Calculated properties

r2SCAN gives RbTlF4 [Pbcm] (remark: has imaginary modes) a static dielectric constant of 8.7.

r2SCAN gives SrGaAsO [P63mc] a static dielectric constant of 12.3.

r2SCAN and r2SCAN+rVV10 gives CaBi2O(BO3)2 [Pnma] a static dielectric constant of 19.3.

r2SCAN gives Ba2SnF8 [C2/m] a static dielectric constant of 6.5.